| compound | space group | case | functional | remark | result |
|---|---|---|---|---|---|
| SrCaAu2Al2 | P-3m1 | - | DFT-LDA | - | density of states within about 0.2 eV of the Fermi level 0.632 states/eV per atom |
| monoclinic La$_{2}$Pt$_{2}$SbAs | C2/m | - | r2SCAN meta-GGA | - | density of states within about 0.4 eV of the Fermi level 0.344 states/eV per atom; highest zone-centre vibration of the computed cell 210.5 cm⁻¹ |
| triclinic Na$_{2}$InSbI$_{3}$Br$_{3}$ | P1 | - | rev-vdW-DF2 | doubtful: it includes the strain energy of another functional's geometry | energy of formation -1.09 eV per atom |
| Sn2Si2Ge | R3m | -2.4% uniaxial strain along [0001], other dimensions held | r2SCAN meta-GGA | - | density of states within about 0.2 eV of the Fermi level 0.030 states/eV per atom; energy relative to the unstrained cell 6.794 meV/atom; uniaxial stress, positive in tension -3.503 GPa |
| RbK3Na2As2 | P3m1, trigonal | uniaxially strained by -2% along [11-20] | r2SCAN meta-GGA | - | energy relative to the unstrained cell 1.322 meV/atom; uniaxial stress, positive in tension -0.644 GPa |
| half-Heusler ZrPtSn | - | - | HSE06 hybrid DFT | - | calculated band gap 1.31 eV |
| triclinic V$_{2}$TaWGe$_{8}$ | P$\bar{1}$ | - | DFT-LDA | - | calculated band gap 0.00 eV |
| TaSi2 | Cmcm | on the lattice of ZrSi2 | r2SCAN meta-GGA | without LO-TO splitting | top optical phonon 352 cm⁻¹ |
| monoclinic Ca$_{2}$La$_{2}$AlGa$_{3}$Si$_{4}$ | Cm | - | PET-OMAD-S (machine-learned potential) | - | bulk modulus 66 GPa |
| cubic HfCo$_{3}$B | Pm$\bar{3}$m | - | HISS | without LO-TO splitting | top optical phonon 693 cm⁻¹ |
| Ba2PdCuAl6 | R-3m | - | HSE06 hybrid DFT | - | energy of formation -0.41 eV per atom |
| InGa3P2Sb2 | P3m1 | +3% biaxial strain in the (0001) plane | r2SCAN meta-GGA | without LO-TO splitting | top optical phonon 339 cm⁻¹ |